First-principles data

r2SCAN gives CoRhAlGe2 (space group P3m1, No. 156) a magnetization M of 0.00 μB per atom.

r2SCAN gives the (100) facet of distorted antiperovskite Ca3AsN a surface energy of 0.88 J m⁻².

r2SCAN+rVV10 gives CsY10Ni8Bi8Te4 (space group Pm, No. 6) a cell volume per atom of 27.1 Å³ per atom.

r2SCAN predicts that the (10-17) facet of Y4HfN5 (space group R-3m, No. 166) has a vacuum work function of 2.43 eV.